- tetragonal Ag1 Au1 Cs2 [No. 141]: r²SCAN ρ_calc 4.63 g/cm3, cohesion energy 1.98 eV atom⁻¹
- trigonal N2 Sn1 Zn1 [No. 156]: r2SCAN+rVV10 ρ_calc 7.29 g/cm3, E_compound − E_competing phases 116 meV atom⁻¹, cohesion energy 3.72 eV atom⁻¹
- ZnScNb2N5 [R3m]: r²SCAN ρ_calc 6.15 g/cm3, E_compound − E_competing phases 198 meV atom⁻¹, cohesion energy 5.70 eV atom⁻¹, N(EF) 0.25 per eV per atom
- La4NiSb5 [Pmm2]: r2SCAN+rVV10 ρ_calc 6.62 g/cm3, E_compound − E_competing phases 34 meV atom⁻¹, cohesion energy 4.82 eV atom⁻¹, N(EF) 0.29 per eV per atom
- Mn13O16(PO4)2 [I212121]: r2SCAN+U ρ_calc 4.62 g/cm3, E_compound − E_competing phases 21 meV atom⁻¹
- orthorhombic Ca1 In2 Ni1 O5 [No. 63]: r2SCAN+U ρ_calc 6.30 g/cm3, E_compound − E_competing phases 34 meV atom⁻¹
- rutile VO2 [No. 136]: r2SCAN+U ρ_calc 4.67 g/cm3, E_compound − E_competing phases -7 meV atom⁻¹; vs measured: density 4.65 g/cm³ (tetragonal, theoretical density)
- Ag4PtSe3 [P21/c]: r2SCAN+rVV10 ρ_calc 8.89 g/cm3, E_compound − E_competing phases 54 meV atom⁻¹, cohesion energy 3.52 eV atom⁻¹
- orthorhombic As1 P1 Sr1 Zn2 [No. 62]: r²SCAN ρ_calc 5.15 g/cm3, E_compound − E_competing phases 18 meV atom⁻¹, cohesion energy 3.01 eV atom⁻¹
- SrMn2GaAsO3 [I4mm]: r²SCAN ρ_calc 5.61 g/cm3, E_compound − E_competing phases 114 meV atom⁻¹, cohesion energy 4.55 eV atom⁻¹
- Nb7B2 [P4/m]: r²SCAN ρ_calc 8.17 g/cm3, E_compound − E_competing phases 60 meV atom⁻¹, cohesion energy 6.71 eV atom⁻¹, N(EF) 0.73 per eV per atom
- orthorhombic O2 Sr1 Zn1 [No. 62]: r2SCAN+U ρ_calc 5.59 g/cm3
- monoclinic Cr5 Cu4 Mg4 Sn4 V4 Zn3 [No. 12]: r²SCAN ρ_calc 6.44 g/cm3, cohesion energy 3.20 eV atom⁻¹, N(EF) 0.315 per eV per atom
- monoclinic O5 V1 Y2 [No. 15]: r2SCAN+U ρ_calc 4.57 g/cm3, E_compound − E_competing phases 68 meV atom⁻¹
- ScGaTe2Se [Pnma]: r2SCAN+rVV10 ρ_calc 5.00 g/cm3, E_compound − E_competing phases 34 meV atom⁻¹, cohesion energy 4.05 eV atom⁻¹
- FePdAs2Se2 [P21]: r²SCAN ρ_calc 7.59 g/cm3, E_compound − E_competing phases 49 meV atom⁻¹, cohesion energy 3.57 eV atom⁻¹